First-principles data

Calculations on Au3Sn (Pmmn, No. 59) with MS-B86bl yield a cell volume per atom of 18.6 Å³/atom.